First-principles data

| Compound | Symmetry | Method | Result |
|---|---|---|---|
| Sn3In8Zn4MoSb15Te | Cm, monoclinic | r2SCAN+rVV10 | crystal density 5.71 g/cc; atomisation energy per atom 2.85 eV/atom; Fermi-level density of states 0.051 per eV per atom |
| AgCu5Ba4 | R3m, rhombohedral | r²SCAN | crystal density 5.38 g/cc; decomposition energy ΔEd (compound minus competing phases) 41 meV atom⁻¹; atomisation energy per atom 3.09 eV/atom; Fermi-level density of states 0.54 per eV per atom |
| Sm3Ge6N11 | P4bm | r²SCAN | crystal density 6.31 g/cc; decomposition energy ΔEd (compound minus competing phases) -37 meV atom⁻¹ |
| RhNa2N | Immm, orthorhombic | r²SCAN | crystal density 3.85 g/cc; decomposition energy ΔEd (compound minus competing phases) -65 meV atom⁻¹; atomisation energy per atom 3.25 eV/atom; Fermi-level density of states 0.20 per eV per atom |
| Ti2MgCON | P4/nmm, tetragonal | r²SCAN | crystal density 4.62 g/cc; atomisation energy per atom 6.34 eV/atom; Fermi-level density of states 0.154 per eV per atom |
| pyrochlore Ru2Ca2O7 | - | r²SCAN | crystal density 4.94 g/cc; decomposition energy ΔEd (compound minus competing phases) 9 meV atom⁻¹; atomisation energy per atom 5.31 eV/atom |
| Ta12Ag13N11 | P-6m2, hexagonal | r²SCAN | crystal density 12.85 g/cc; decomposition energy ΔEd (compound minus competing phases) 50 meV atom⁻¹; atomisation energy per atom 5.94 eV/atom; Fermi-level density of states 0.13 per eV per atom |
| rosiaite (lead metaantimonate) | - | r²SCAN | crystal density 6.83 g/cc; decomposition energy ΔEd (compound minus competing phases) -84 meV atom⁻¹; atomisation energy per atom 4.29 eV/atom |